TiN(111), with a full layer of O in the places of the next N, and H on one O in three, carrying the product of O-H* + Ru(EtCp)2 → O-Ru(EtCp)* + EtCpH, reaction Ru(EtCp)* + H2 → RuH(EtCp)* + H* (with that H on an atom that held the fragment), 0.93 nm² surface unit cell, gas-phase pressure of 10 Pa; transition-state theory on optB88-vdW//r2SCAN+rVV10 (remark: not checked against measurements; the precursor's own reaction is doubtful; the reference surface relaxed to a lower form); Arrhenius activation energy E$_a$ with the adsorbed state as initial state, T = 250 °C: 0.60 eV; log10 of the surface reaction rate constant relative to the adsorbed state, k in s⁻¹, T = 250 °C: 5.3; log10 of the one-way (forward) rate per site in s⁻¹ at 250 °C, with no reverse reaction: -2.2
Mo(110) (clean surface), reaction Mo(CO)6 → Mo(CO)6* (between the inhibitors) at a full inhibitor layer of iodoethane (bound by EtI → C2H5* + I*; 2.6 per nm²), 1.54 nm² surface unit cell, gas-phase pressure of 10 Pa; transition-state theory on rev-vdW-DF2//r2SCAN+rVV10 (remark: not checked against measurements; from a constrained structure, not a true saddle; the inhibitors move aside, over an unknown barrier; the top is only an upper limit; the top may be a constrained point on the way into the layer; with estimated vibrations); Arrhenius activation energy E$_a$ with the adsorbed state as initial state, T = 250 °C: 0.38 eV; log10 of the surface reaction rate constant relative to the adsorbed state, k in s⁻¹, T = 250 °C: 9.9; lg(k$_{rev}$/s⁻¹), T = 250 °C: -8.7; log10 of the reactive uptake coefficient at 250 °C: -5.9
disordered RuO$_2$ on Ru(0001) with an OH density of 3.8 nm⁻² (ruthenium native-oxide model), reaction O-H* + HfCp2Cl2 → O-Hf(C5H5)2Cl* + HCl (HfCp2Cl2 = dichlorobis(cyclopentadienyl)hafnium), 1.57 nm² surface unit cell, gas-phase pressure of 10 Pa; transition-state theory on optB88-vdW//r2SCAN+rVV10 (remark: r2SCAN+rVV10 missed its lab check on sticking probabilities; a lower path may exist; includes a rearrangement of the surface; its electronic state is in doubt; one patch of a glass that a learned potential made); Arrhenius activation energy E$_a$ with the adsorbed state as initial state, T = 250 °C: 0.57 eV; log10 of the surface reaction rate constant relative to the adsorbed state, k in s⁻¹, T = 250 °C: 7.6
amorphous MoO$_3$ with 4.1 OH/nm² (model of the native oxide on Mo), reaction C4H10O3P* + H2O → BuPO3H2 + OH* at a full inhibitor layer of butylphosphonic acid (bound by BuPO3H2 + OH* → PC4H10O3* + H2O; 3.4 per nm²), 1.46 nm² surface unit cell, gas-phase pressure of 10 Pa; transition-state theory on rev-vdW-DF2//r2SCAN+rVV10 (remark: r2SCAN+rVV10 missed its lab check on layers' densities and losses; from a constrained structure, not a true saddle; one patch of a glass that a learned potential made; with estimated vibrations); Arrhenius activation energy E$_a$ with the adsorbed state as initial state, T = 250 °C: 1.31 eV; log10 of the surface reaction rate constant relative to the adsorbed state, k in s⁻¹, T = 250 °C: 1.6; log10 of the reactive uptake coefficient at 250 °C: -10.9
wurtzite CoO(0001) with 5.7 bridging OH per nm² (a model of cobalt's native oxide), reaction C4H9S* + H2O → BuSH + OH* at a full inhibitor layer of butanethiol (bound by BuSH + OH* → C4H9S* + H2O; 5.7 per nm²), 1.40 nm² cell, gas at 10 Pa; transition-state theory on HSE06-D3(BJ)//r2SCAN+rVV10 (remark: r2SCAN+rVV10 missed its lab check on layers' densities and losses; includes a rearrangement of the surface; may be too slow, as its settled product isn't used); Arrhenius activation energy E$_a$ with the adsorbed state as initial state, T = 250 °C: 0.28 eV; log10 of the surface reaction rate constant relative to the adsorbed state, k in s⁻¹, T = 250 °C: 10.2
bare Cu(111), reaction Ru(acac)3 → C15H20O6Ru* + H* (by C-H scission; Ru(acac)3 = tris(acetylacetonato)ruthenium), 1.48 nm² cell, gas at 10 Pa; transition-state theory on rev-vdW-DF2//r2SCAN+rVV10 (remark: this method missed its lab check on sticking probabilities; a lower, reacted state exists; with estimated vibrations); Arrhenius activation energy E$_a$ with the adsorbed state as initial state, T = 250 °C: 0.78 eV; log10 of the surface reaction rate constant relative to the adsorbed state, k in s⁻¹, T = 250 °C: 5.2; lg(k$_{rev}$/s⁻¹), T = 250 °C: 3.1; log10 of the reactive uptake coefficient at 250 °C: -11.0
amorphous HfO$_2$ surface bearing 6.7 OH groups per nm², reaction O-H* + CoCp2 → O-Co(C5H5)* + CpH (CoCp2 = bis(cyclopentadienyl)cobalt), 1.19 nm² surface unit cell, gas-phase pressure of 10 Pa; transition-state theory on optB88-vdW//r2SCAN+rVV10 (remark: r2SCAN+rVV10 missed its lab check on sticking probabilities; a spin crossing wasn't calculated; one patch of a glass that a learned potential made); Arrhenius activation energy E$_a$ with the adsorbed state as initial state, T = 250 °C: 1.41 eV; log10 of the surface reaction rate constant relative to the adsorbed state, k in s⁻¹, T = 250 °C: -1.3; lg(k$_{rev}$/s⁻¹), T = 250 °C: 6.1; log10 of the reactive uptake coefficient at 250 °C: -8.2
amorphous Al$_2$O$_3$ surface bearing 7.2 OH groups per nm², reaction O-H* + MoO2Cl2 → O-MoO2Cl* + HCl at a full inhibitor layer of acetylacetone (enol) (bound by Hacac + OH* → C5H7O2* + H2O; 3.6 per nm²), less one molecule per cell,, 1.11 nm² surface unit cell, gas-phase pressure of 10 Pa; transition-state theory on optB88-vdW//r2SCAN+rVV10 (remark: not checked against measurements; from a constrained structure, not a true saddle; one patch of a glass that a learned potential made; the slab has a lower form; the top may be a constrained point on the way into the layer; with estimated vibrations); Arrhenius activation energy E$_a$ with the adsorbed state as initial state, T = 400 °C: 0.21 eV